Computed values

crystal, symmetry, system, method, remark, hole mass (harmonic mean over directions) [m_e]
Ba2TiOF6, Cc, -1.5% uniaxial strain along [010], DFT (PBEsol), doubtful, 1.521